First-principles data

β-Si3N4 in P6_3/m, hexagonal, Sb incorporated on the N sublattice, charge 0, on the N site with 3 Si at 1.73 to 1.74 Å / r2SCAN (remark: leaves out electrons in basins with no nucleus) / Bader charge of Si (mean over 2 atoms 2.1 Å from the defect's centre): 2.40 e / Bader charge of Si (one atom 2.2 Å from the defect's centre): 2.64 e / Bader charge of N (mean over 4 atoms 2.9 Å from the defect's centre): -2.30 e / Bader charge of N (mean over 2 atoms 3.1 Å from the defect's centre): -2.31 e / Bader charge of Si (one atom 3.1 Å from the defect's centre): 3.06 e / Bader charge of N (one atom 3.2 Å from the defect's centre): -2.33 e